First-principles data

| Crystal | Symmetry | Case | Functional | Remark | Surface energy σ [J m-2] |
|---|---|---|---|---|---|
| tetragonal MgNb₂Ir₃ | P4/mmm | (1 0 1) slab, film 11.3 angstroms in thickness | GGA-PBEsol | - | 2.64 |
| orthorhombic Pd₃Te₂ | Ibam | (0 1 0) slab, film 16.4 angstroms in thickness | r2SCAN meta-GGA | - | 0.40 |
| ScPt3Ga3 | R-3 | (0001) surface, 11.7 Å film | HISS | doubtful: it includes the strain energy of another functional's geometry | 1.35 |
| monoclinic Ag₂Cu₃Al | P2/m | (0 0 1) slab, film 13.1 angstroms in thickness | r2SCAN+SOC | doubtful: it includes the strain energy of another functional's geometry | 1.20 |
| monoclinic InSnI₃ | C2/m | (1 1 0) slab, film 12.9 angstroms in thickness | r2SCAN meta-GGA | - | 0.11 |
| hexagonal SrAgP | P6₃/mmc | (112̄0) slab, film 8.7 angstroms in thickness | PET-OMAD-S+D3(BJ) (machine-learned potential) | - | 1.42 |
| Y2RhNiAl | Imm2 | (100) surface, 4.1 Å film | r2SCAN meta-GGA | - | 1.35 |
| cubic Ba₃Pd₄Zn₄ | I4̄3m | (0 0 1) slab, film 7.9 angstroms in thickness | HSE06 hybrid DFT | doubtful: it includes the strain energy of another functional's geometry | 0.77 |